First-principles data

With PBEsol+D3, we obtain for Sn2H2Cl4 (space group P21/c) (remark: doubtful: it relaxed to a cell whose proportions differ from the given one's by over 8%) a calculated smallest direct gap of 2.812 eV.
Calculations on C4H11NO2Te (space group Pmn21) (at 3 GPa) with HSE06+D3(BJ) yield a calculated smallest direct gap of 3.828 eV.